First-principles data

crystal  symmetry  case  method  remark  result
a-BN (sp²)  -  reaction B-N + NH3 → B-NH2 + H-N of one molecule with one B-N bond, for the bond with the lowest-lying transition state identified  r2SCAN on r2SCAN+rVV10 geometries  barely checked against measurements; the glass is a bond-switching model; probably about 0.2 eV too low, to judge by coupled cluster on molecules  E_TS − E(lowest state of the molecule beside the bond) 0.24 eV
the aqueous cleavage of the Si-F bond of Si(OH)3-F by H3PO4  -  3 further explicit waters, etchant at 1 mol/L, associative path  ωB97M-V/SMD//B3LYP-D4  this method missed its lab check  gas-phase electronic contribution to the activation free energy at 25 °C -100.3 kJ mol⁻¹; solvation part of ΔG_act (continuum model, T = 25 °C) 97.4 kJ mol⁻¹; zero-point correction to the Gibbs free energy barrier at 25 °C 10.7 kJ mol⁻¹; thermal enthalpy term ΔH‡_therm of the Gibbs energy of activation at 25 °C -7.3 kJ mol⁻¹; entropic barrier −TΔS‡ at 25 °C 69.0 kJ mol⁻¹
hydroxylated HfO2 (monoclinic) (-111), 2.3 terminal + 2.3 bridging OH/nm^2  -  reaction O-H* + O-HfBr3* → (O)2HfBr2* + HBr (later ligand exchange; following O-H* + HfBr4 → O-HfBr3* + HBr; the grafted Hf is bonded to two O and one OH of the surface), slab model with a 1.31 nm² lateral cell  r2SCAN+rVV10  other bonds change too  zero-point correction to ΔE_rxn, to the separated products -0.12 eV
amorphous SiO2 with 4.1 OH per nm²  -  reaction O-H* + RuCp2 → O-Ru(C5H5)* + CpH (RuCp2 = bis(cyclopentadienyl)ruthenium) at a full inhibitor layer of (dimethylamino)trimethylsilane (bound by SiMe3(NMe2) + H* → SiC3H9* + C2H7N; 2.8 per nm²), less one molecule per cell,, 1.45 nm² cell, gas at 10 Pa  transition-state theory on optB88-vdW//r2SCAN+rVV10  not checked against measurements; one patch of a glass that a learned potential made; the slab has a lower form; with estimated vibrations  log10 of the net rate per site in s⁻¹ at 150 °C, for this reaction in the absence of competing ones -16.6; log10 of the net rate per site in s⁻¹ at 250 °C, for this reaction in the absence of competing ones -13.3; log10 of the net rate per site in s⁻¹ at 350 °C, for this reaction in the absence of competing ones -11.2
surface obtained from clean α-MoO3(010) by exchanging 7.0 O/nm² for 2 F apiece  -  reaction O(surface) + F2(g) → 2 F(surface) + 1/2 O2(g), periodic surface cell, 1.29 nm² in area  RPBE//r2SCAN+rVV10  not checked against measurements; a rebuilt layer, which a real surface needn't reach; the slab may be too thin  average reaction energy from zero to this coverage -3.66 eV
MoSi2  I4/mmm, #139  Hf replacing Mo at a stacking fault with (110) fault plane, 1/4[1-11] translation across the fault plane  RPBE on r2SCAN geometries  not checked against measurements  E_seg at the site nearest the fault plane, negative for binding -0.183 eV; ΔE_seg (most favorable site near the fault, negative = segregation favored) -0.216 eV
substitutional fluorine impurity (F_O) in an amorphous oxide of In and Zn in the atomic ratio 1:3  -  O site, host d(O–Zn) = 1.97, 1.99, 2.06 Å and d(O–In) = 2.22 Å, E_F = E_CBM, μ = ½E(F2) and ½E(O2)  DFT-r2SCAN  a learned potential made the glass; not checked against measurements; one site in one model; in a larger cell the conduction band may take its electrons  energy required to form the defect in charge state -1 2.80 eV
hydroxylated wurtzite ZnO(0001), with 5.6 bridging OH per nm²  -  reaction MoO2Cl2 → MoO2Cl* + Cl*, 1.08 nm² cell  r2SCAN+rVV10  other bonds change too; the polar slab has an unscreened field  bond distance of the new Mo-O bond in the final state 1.76 Å; bond distance of the new Cl-Zn bond in the final state 2.57 Å
reduced-density amorphous InGaZnO4 (ρ = 5.24 g cm⁻³)  -  O atom (of those within 4 Å) whose 1s level changes most at an O vacancy (charge +2)  HSE06 on r2SCAN geometries  such values missed their lab check; a learned potential made the glass; some sites aren't minima in HSE06; most sites include a lasting rearrangement of the glass  ¹⁷O NMR quadrupolar coupling magnitude abs(C_Q), averaged over 32 sites 4.58 MHz; minimum magnitude of the ¹⁷O quadrupolar coupling constant C_Q over 32 sites 1.95 MHz; 32-site maximum of the magnitude of C_Q = eQV_zz/h for O-17 7.33 MHz; spread (1 s.d.) in the absolute value of the nuclear quadrupole coupling constant C_Q of ¹⁷O among 32 sites 1.54 MHz; mean absolute nuclear quadrupole coupling constant C_Q of oxygen-17 across the 3 sites bonded to 1 gallium and 2 zinc neighbours 5.71 MHz; size of the quadrupole coupling C_Q of ¹⁷O (mean over the 3 sites where it's bonded to 2 In, 1 Ga and 1 Zn) 2.90 MHz
reaction Cu(CH3)* + H* → Cu* + CH4* on Al-terminated θ-CuAl2(001)  -  -  rev-vdW-DF2  this method puts whole depositions too far uphill; the surface itself rearranges  energy change of the surface reaction, each species adsorbed on its own -0.35 eV
Ir substituting for Al at the asymmetric 52.2° grain boundary (3 -4 0)/(2 -11 10) (Σ75) in CsCl-type IrAl  -  lowest arrangement found, 2.98 antisite atoms per nm²  PBEsol + Landauer transport  the same calculation in r2SCAN missed its lab check on pure metals' clean boundaries; may not be converged  area-normalized resistance 7.79 fΩ m²; mean probability of electron backscattering at the interface 71.7 %; Landauer conductance per unit area 0.09209 ×10¹⁵ S/m²
Rh  Fm-3m, #225  random substitution of rhodium by aluminum, concentration of 12.0 per 100 host sites  DFT-PBEsol  -  typical d_NN(Al–Al) 2.82 Å; typical separation of Al from its nearest Rh neighbour 2.61 Å; typical d_NN(Rh–Rh) 2.64 Å
aqueous reaction of water with the SiCN model cluster Si(OH)3-NHCH3 that breaks the Si–N bond  -  associative mechanism, in pure water, 3 extra water molecules treated explicitly  DLPNO-CCSD(T)/CBS//B3LYP-D4 plus ωB97M-V/SMD solvation  this method missed its lab check; in ωB97M-V/SMD it lies below a neighboring minimum, so is no barrier from that side  G_rel of the Si–O bond-forming, H-transfer transition state TS1 (25 °C, zero at separated reactants) 57.2 kJ mol⁻¹; Gibbs energy ΔG at 25 °C of transition state 2 (2 hydrogen transfers) referenced to infinitely separated reactants 54.3 kJ mol⁻¹
α-Al2O3  R-3c  Ge on Al's site, charge 0, spin 1/2, about C3 symmetry, nucleus: Al with 6 O at 1.86 to 1.97 Å, 2.75 Å from the atom with the most spin  PBEsol on HSE06 geometries  this charge is never the stable one; the isotropic part lacks core polarization  ²⁷Al isotropic hyperfine coupling constant -3.51 MHz; axial hyperfine coupling constant b of ²⁷Al with A∥ = a + 2b 0.56 MHz
the gas-phase dissociative electron attachment e⁻ + WOF4(AsH3) → WOF3(AsH3)⁻ + F  -  -  r2SCAN-D4//ωB97X-D3(BJ)  not checked against measurements; a ground state's spin is unsure  thermodynamic energy threshold E_thr at 0 K 4.08 eV
bixbyite In2O3  Ia-3, #206  Mg-on-In substitution, charge +1, spin 1, on the In site with 6 O at a mean 2.19 Å, about C1 symmetry, nucleus: O with 1 Mg at 2.20 Å and 2 In at 2.20 to 2.30 Å, with the most spin  DFT-HSE06  a lower, rearranged state exists  p-projected spin magnetization within the atom's PAW sphere 0.644 electrons
F-terminated Si(100)-(2×1) (one F per dimer atom)  -  etch step (*Si)2(*SiF)SiF + HCl(g) → (*Si)2SiClF + *SiHF (HCl breaking the Si-Si dimer bond), simulation box with 1.18 nm² in-plane area  transition-state theory on rev-vdW-DF2//r2SCAN+rVV10  r2SCAN+rVV10 missed its lab check on barriers  decadic logarithm of the barrier-crossing frequency per vacant site in s⁻¹ from the gas at 1 Torr and 25 °C -14.9; decadic logarithm of the barrier-crossing frequency per vacant site in s⁻¹ from the gas at 1 Torr and 250 °C -7.3; decadic logarithm of the barrier-crossing frequency per vacant site in s⁻¹ from the gas at 1 Torr and 600 °C -3.2; log10 of the forward rate constant (s⁻¹) at 25 °C, starting from the adsorbed reactant -8.4; log10 of the forward rate constant (s⁻¹) at 250 °C, starting from the adsorbed reactant 0.1
gaseous Mo(MeCp)(NO)  -  name: (methylcyclopentadienyl)(nitrosyl)molybdenum  binary-encounter-Bethe (BEB) theory on Hartree-Fock orbitals with an ωB97M-V threshold  not checked against measurements; its ionization threshold is unsure; Hartree-Fock's electronic state may differ from DFT's; a ground state's spin is unsure  electron collisional ionisation rate coefficient in a Maxwellian plasma with kT_e = 2 eV 1.1e-15 m³/s; electron collisional ionisation rate coefficient in a Maxwellian plasma with kT_e = 3 eV 6.1e-15 m³/s; electron collisional ionisation rate coefficient in a Maxwellian plasma with kT_e = 5 eV 3.2e-14 m³/s; electron collisional ionisation rate coefficient in a Maxwellian plasma with kT_e = 10 eV 1.5e-13 m³/s
MoH2* → MoH* + H* on the Si-terminated Mo5Si3(110) surface  -  -  RPBE//rev-vdW-DF2  -  activation energy from the adsorbed reactant 0.04 eV
the gas-phase reaction SiH3F → SiHF + H2  -  -  ωB97M(2)//PBE0-D3(BJ)  the same calculation in ωB97M-V missed its lab check on main-group barriers  transition-state enthalpy relative to reactants at 298 K, one step 287.4 kJ mol⁻¹
gaseous Fe(CO)3(NMe3)  -  name: tricarbonyl(trimethylamine)iron  ωB97M-V//ωB97X-D3(BJ)  spin-contaminated  change in anion energy upon geometry optimization from the neutral structure -0.42 eV
the gas-phase abstraction RuCl4 + SiH3 → RuCl3 + SiH3Cl  -  -  CCSD(T)//ωB97X-D3(BJ)  the same calculation in ωB97M-V missed its lab check on activation energies; a ground state's spin is unsure; its basis overbinds saddles with such heavy atoms, so the barrier is probably too low  activation enthalpy ΔH‡ at 298 K for the doublet pathway from isolated reactants 0.1 kJ mol⁻¹
bare Ge(100), with buckled dimers (p(2×2))  -  surface Ge atom (bonded to 3 Ge, and to B of the adsorbate; 0.4 Å below the adsorbate-free surface's top heavy atom) beside reacted BCl3 (split into BCl2 (on Ge) and Cl (on Ge)), coverage 0.78 per nm²  r2SCAN on r2SCAN+rVV10 geometries  other products may be lower  ground-state partial charge on Ge from Bader analysis 0.11 e; Bader atomic charge q(Ge) in the core-hole final state, hole charge counted -0.28 e
bare W(110) slab  -  reaction HfCp(NMe2)3 → C11H22HfN3* + H* (by C-H scission; HfCp(NMe2)3 = (cyclopentadienyl)tris(dimethylamido)hafnium) at a full inhibitor layer of methanesulfonic acid (bound by MeSO3H → CH3SO3* + ½ H2; 6.1 per nm²), less one molecule per cell,, 1.48 nm² supercell, gas pressure 10 Pa  transition-state theory on rev-vdW-DF2//r2SCAN+rVV10  not checked against measurements; a lower path may exist; assumes that the H is carried off; the inhibitors move aside, over an unknown barrier; with estimated vibrations  log10 of the net rate per site in s⁻¹ at 150 °C, for this reaction in the absence of competing ones -28.0; log10 of the net rate per site in s⁻¹ at 250 °C, for this reaction in the absence of competing ones -24.0; log10 of the net rate per site in s⁻¹ at 350 °C, for this reaction in the absence of competing ones -21.3
MgCo6Ge6  P6/mmm, #191  DFT-r2SCAN optimised crystal structure  r2SCAN+SOC + Boltzmann transport with a constant mean free path  not checked against measurements  transverse orbital magnetoresistance Δρ/ρ at Bλ = 100 T nm (averaged over three axes) 2.0 %; transverse orbital magnetoresistance Δρ/ρ at Bλ = 1000 T nm (averaged over three axes) 34 %; longitudinal orbital magnetoresistance Δρ/ρ at Bℓ = 100 T nm, averaged over three axes 1.2 %; longitudinal orbital magnetoresistance Δρ/ρ at Bℓ = 1000 T nm, averaged over three axes 17 %
Si segregant at the coincidence interface between Rh(111) and β-Si3N4(0001)  -  solute on an Rh site, 1.1 Å from the interface, 1.56 nm²/solute, 25:3 matched surface cells, rotated 30°, Si3N4 strained by 2%/2%  DFT-r2SCAN  not checked against measurements; an idealized interface, with no sites tried inside the Si3N4  solute binding energy relative to a substitutional site in bulk Rh, negative if bound -0.87 eV
decomposition of adsorbed CH2NC to adsorbed CH2 and adsorbed CN on Co/Si-terminated CoSi(100)  -  -  optB88-vdW//rev-vdW-DF2  the same calculation in rev-vdW-DF2 missed its lab check  activation energy from the adsorbed reactant 1.02 eV
H adsorbed on the Ru(0001) surface with 2.5 preadsorbed EtCp ligands per nm²  -  slab area 1.59 × 10⁻¹⁴ cm² per cell  rev-vdW-DF2  this method missed its lab check on clean surfaces; the clean surface's cell may differ in width  change in adsorption energy relative to the clean surface (positive = weaker binding) 0.08 eV
vacancy-compensated Be-doped wurtzite GaN (Be on 18.8% of cation sites, vacancies on 6.25% of N sites)  -  zero stress, one Ga39Be9N45 special quasirandom structure (SQS)  DFT (LDA)  not checked against measurements  longitudinal bulk acoustic wave velocity along the c axis, open circuit 8.04 km/s
boron interstitial at the coincident-site interface joining Al3Sc(111) to the O-terminated α-quartz-type SiO2(0001) face  -  Γ = 1/0.87 atoms/nm², 3:4 interface supercell, twisted by 30°, SiO2 lattice strained 1.7% and 1.7%  DFT-PBEsol  not checked against measurements; an idealized interface, with no sites tried inside the SiO2; the partner has distorted; a lower structure may exist  ΔE_seg for the preferred segregation site, vs an interstitial site in bulk Al3Sc (<0 = bound) -1.78 eV
wurtzite GaN with Ca on 25% of the cation sites and Ta on 12.5% of the cation sites  -  stress-free, one quasi-random Ga30Ca12Ta6N48 cell, single domain  DFT-HSE06  not checked against measurements  elastic stiffness C11 215 GPa; elastic stiffness C12 97 GPa; elastic stiffness C13 85 GPa; elastic stiffness C33 156 GPa; elastic stiffness C44 46 GPa
gaseous MoOCl(NEtMe)  -  name: chloro(ethylmethylamido)oxomolybdenum  ωB97M-V without VV10//ωB97X-D3(BJ)  a ground state's spin is unsure  permanent electric dipole moment 4.47 D